First-principles data

With HSEsol, we obtain for Co3NiAl2 [Cm, No. 8] a near-Fermi-level density of states (DOS, window half-width ≈ 0.2 eV) of 0.260 states/eV per atom, a spin polarisation of the electronic states near the Fermi level of -15.50 % and a largest atomic spin magnetic moment of 1.789 μ_B.
With HSE06, we obtain for RhRu6Pt [P-6m2] an average volume per atom of 13.4 Å³/atom.
With PBEsol+SOC, we obtain for Re3Fe [P6_3/mmc, No. 194] (remark: doubtful) a magnetic moment per atom of 0.13 μ_B/atom.
With HSE06+BSE, we obtain for rock-salt calcium oxide [Fm-3m, No. 225] ((110)-plane biaxial strain: -2.4%) a binding energy E_bind of the lowest momentum-direct exciton of 0.451 eV, a lowest bright exciton energy of 5.107 eV and a real part of the complex refractive index at 589 nm with excitonic effects of 2.008. Experiment gives unstrained CaO (lime, cubic, Fm-3m) a refractive index of 1.84 (at 589 nm).